Computed values

crystal	system	method	remark	segregation energy from the film's middle (negative if favorable) [eV per Hf]
free-standing (111)-cut slab of CaF₂-type CeO<sub>2</sub> (Fm-3m) containing 6 cation planes	1×2 cell, bare, doped with 1 Hf for Ce per 102 Å² cell, dopants in the second cation layer	one-shot HSE06 on r2SCAN+rVV10 orbitals and geometries	the same calculation in r2SCAN+rVV10 missed its lab check	-0.046